We ran DFT-PBE on the Ta-Pt compound TaPt (Pmma) and found that its bulk modulus is 245 GPa.

When MnFeS2 (P-4m2) is calculated with DFT-r2SCAN, the net magnetic moment is 0.25 μB/atom.

When PSOF7 (P1) is calculated with r²SCAN+D4, the volume is 14.5 Å³/atom.

When thorium diphosphate (R-3) is calculated with r²SCAN+rVV10, the net magnetic moment is 0.00 μB/atom.

We ran DFT-r2SCAN on GdBeSi (gadolinium beryllium silicide) (I4_1md) and found that its formation energy is -0.64 eV/atom.

When Ba3Y2Cu2PtO10 (C2/m) is calculated with DFT-r2SCAN, the density is 6.88 g/cm³, the energy above competing phases is -12 meV/atom and the cohesive energy is 5.54 eV/atom.

We ran r²SCAN+U on Fe8O11 (C2) and found that its largest atomic moment is 3.92 μB, its magnetisation is 0.42 T and its lead of parallel spins over the best other order is -234 meV per magnetic atom.

When europium oxide hydroxide (R-3m) is calculated with DFT-r2SCAN, the calculated least direct gap is 0.41 eV.

We ran DFT-PBEsol on KCuAlF6 (P4mm) and found that its width of the frontier d band is 2.96 eV, its strongest hopping in the frontier d bands is 0.390 eV, its dimensions in which the strong hoppings join the ions is 2 and its spread of the frontier d orbitals' levels is 1.04 eV.

We ran r²SCAN+U fit to orders on calcium manganate (R-3c) (transition: Néel) and found that its mean-field Néel temperature by the fit to orders is 111 K, its Curie-Weiss temperature by the fit to orders is -158 K, its magnon bandwidth by the fit to orders is 22 meV and its magnon speed by the fit to orders is 7.2 km/s.

We ran DFT-r2SCAN on Y2NbBe4S (yttrium niobium beryllium sulfide) (R3m) and found that its bulk modulus is 102 GPa.

We ran DFT-r2SCAN on Cs2Fe2O3Se (R-3c) and found that its calculated band gap is 2.26 eV.